antiperovskite AlCSc3 [Pm-3m, No. 221] / r2SCAN, intrinsic part, bands filled at 300 K / spin Hall conductivity in r2SCAN with the spin along its own flow: 0 ħ/e S/cm / spin Hall conductivity in r2SCAN: -12 ħ/e S/cm
BaSiTeO6 [P312] / r²SCAN / lattice thermal conductivity along a at 300 K by the Boltzmann equation in r2SCAN: 10.58 W/(m K) / lattice thermal conductivity along b at 300 K by the Boltzmann equation in r2SCAN: 10.58 W/(m K) / lattice thermal conductivity along c at 300 K by the Boltzmann equation in r2SCAN: 4.85 W/(m K) / free path beyond which half of the heat is carried at 300 K by the Boltzmann equation in r2SCAN: 28.0 nm / mean lattice thermal conductivity with one isotope of each element at 300 K by the Boltzmann equation in r2SCAN: 8.78 W/(m K) / share of the heat-carrying phonons' scattering that is by four-phonon collisions at 300 K by the Boltzmann equation in r2SCAN: 5.3 %
strontium tantalum oxide (Sr3Ta5O15) [P4/mbm, No. 127] / r2SCAN, from the Fermi surface / mean plasma frequency: 2.21 eV
InSn2Br5 [I4/mcm] / r2SCAN+rVV10 / energy of formation: -0.81 eV/atom